transition-state theory on rev-vdW-DF2//r²SCAN+rVV10 gives HfCl4 adsorbed on a full inhibitor layer of butyl(dimethylamino)dimethylsilane (bound by SiMe2(nBu)(NMe2) + H* → SiC6H15* + C2H7N; 2.5 per nm²), less one molecule per cell, on amorphous HfO2 with 6.7 OH per nm² (1.19 nm² cell) (remark: not checked against measurements; one patch of a glass that a learned potential made; with estimated vibrations) a Arrhenius activation energy of molecular desorption (250 °C) of 1.36 eV, a log10 of the rate constant of molecular desorption in s⁻¹ (150 °C) of 1.3, a log10 of the rate constant of molecular desorption in s⁻¹ (250 °C) of 4.4 and a log10 of the rate constant of molecular desorption in s⁻¹ (350 °C) of 6.5.